Within HSE06, a vanadium-for-Al substitution in GaAl3P4 (P-43m) (atomically ordered alloy, each species in equilibrium with its pure elemental phase) (remark: a hybrid suits this metal reservoir poorly; not checked against measurements) is found to have a defect formation energy with E_F halfway between the VBM and CBM of 0.64 eV, a preferred defect charge q with the electron chemical potential at mid-gap of 0.00 e, a charge-state +1 formation energy (E_F at the VB maximum) of 0.62 eV, a charge-state 0 formation energy (E_F at the VB maximum) of 0.64 eV and a charge-state -1 formation energy (E_F at the VB maximum) of 2.60 eV. Within r2SCAN with HSE06 band edges, a Pt_Al center in InAlP2 (P-4m2) (each chemical potential set to the energy per atom of the pure element) (remark: not checked against measurements) is found to have a defect formation energy with E_F halfway between the VBM and CBM of 2.03 eV and a preferred defect charge q with the electron chemical potential at mid-gap of -1 e. An Ag_i center in trigonal YOF (each chemical potential set to the energy per atom of the pure element) was studied in r2SCAN with HSE06 band edges (remark: a lower state may be missing; not checked against measurements), where its defect formation energy with E_F halfway between the VBM and CBM equals 4.05 eV and its preferred defect charge q with the electron chemical potential at mid-gap equals 1 e. Within HSE06, interstitial Pd in Al8SbAs7 (F-43m) (an ordered alloy, with the pure elements as reservoirs) (remark: a lower state may be missing; a hybrid suits this metal reservoir poorly; not checked against measurements) is found to have a defect formation energy with E_F halfway between the VBM and CBM of 0.35 eV, a preferred defect charge q with the electron chemical potential at mid-gap of 0.00 e, a charge-state +1 formation energy (E_F at the VB maximum) of 0.20 eV and a charge-state 0 formation energy (E_F at the VB maximum) of 0.35 eV. Interstitial Pd in CaF2 (Fm-3m) (with the pure elements as reservoirs) was studied in r2SCAN with HSE06 band edges (remark: a lower state may be missing; not checked against measurements), where its defect formation energy with E_F halfway between the VBM and CBM equals 4.33 eV and its preferred defect charge q with the electron chemical potential at mid-gap equals 1 e. Within r2SCAN with HSE06 band edges, a Ca_B center in BN (F-43m) (each chemical potential set to the energy per atom of the pure element) (remark: not converged with the cell's size; not checked against measurements) is found to have a defect formation energy with E_F halfway between the VBM and CBM of 10.20 eV and a preferred defect charge q with the electron chemical potential at mid-gap of -1 e. Within r2SCAN with HSE06 band edges, a W_Ga center in luzonite Ga3AlAs4 (atomically ordered alloy, each species in equilibrium with its pure elemental phase) (remark: not checked against measurements) is found to have a defect formation energy with E_F halfway between the VBM and CBM of 3.47 eV and a preferred defect charge q with the electron chemical potential at mid-gap of 1 e. A Re_Al center in normal spinel MgAl2O4 (each chemical potential set to the energy per atom of the pure element) was studied in rev-vdW-DF2 with HSE06 band edges (remark: not checked against measurements), where its defect formation energy with E_F halfway between the VBM and CBM equals 6.53 eV and its preferred defect charge q with the electron chemical potential at mid-gap equals 1 e. Cu on Cd's site in Mg3CdTe4 (P-43m) (an ordered alloy, with the pure elements as reservoirs) was studied in r2SCAN+rVV10 with HSE06 band edges (remark: not checked against measurements), where its defect formation energy with E_F halfway between the VBM and CBM equals 1.43 eV and its preferred defect charge q with the electron chemical potential at mid-gap equals -1 e. Within r2SCAN with HSE06 band edges, a Bi_Li center in ferroelectric LiTaO3 (R3c) (each chemical potential set to the energy per atom of the pure element) (remark: not checked against measurements) is found to have a defect formation energy with E_F halfway between the VBM and CBM of 3.02 eV and a preferred defect charge q with the electron chemical potential at mid-gap of 2 e. Sc on Zn's site in MgZnSe2 (P-4m2) (an ordered alloy, with the pure elements as reservoirs) was studied in r2SCAN+rVV10 with HSE06 band edges (remark: not checked against measurements), where its defect formation energy with E_F halfway between the VBM and CBM equals -1.97 eV and its preferred defect charge q with the electron chemical potential at mid-gap equals 1 e. A Pd_i center in α-quartz GeO2 (each chemical potential set to the energy per atom of the pure element) was studied in r2SCAN with HSE06 band edges (remark: a lower state may be missing; not checked against measurements), where its defect formation energy with E_F halfway between the VBM and CBM equals 1.74 eV and its preferred defect charge q with the electron chemical potential at mid-gap equals 1 e.